DFT results

1. step TiI4* + SiCl3* → TiI3* + SiCl3I* on the Si-terminated (021) facet of C49-TiSi2 (axes a < c < b): harmonic transition-state theory on RPBE//rev-vdW-DF2 (remark: the surface itself rearranges; the barrier may be too low, as DFT didn't follow the whole path) log10 of the forward rate constant in s⁻¹ at 200 °C, per site at unit coverages -1.1, log10 of the forward rate constant in s⁻¹ at 300 °C, per site at unit coverages 1.4, log10 of the forward rate constant in s⁻¹ at 400 °C, per site at unit coverages 3.1, log10(k$_{rev}$/s⁻¹) at 300 °C, per site at unit coverages 4.0
2. dissociation of adsorbed CH$_{3}$C(CH$_{3}$)OH into adsorbed CH$_{3}$C(CH$_{2}$)OH and H on Pt(111): harmonic transition-state theory on RPBE//rev-vdW-DF2 log10 k$_{f}$(200 °C) in s⁻¹ 4.2, log10 k$_{f}$(300 °C) in s⁻¹ 5.7, log10 k$_{f}$(400 °C) in s⁻¹ 6.7, log10(k$_{rev}$/s⁻¹) at 300 °C, per site at unit coverages 4.4